| formula | space group | functional | remark | formation energy per atom [eV/atom] |
|---|---|---|---|---|
| monoclinic MgTe4V2 | #12 | r2SCAN+rVV10 | doubtful: it includes the strain energy of another functional's geometry | -0.68 |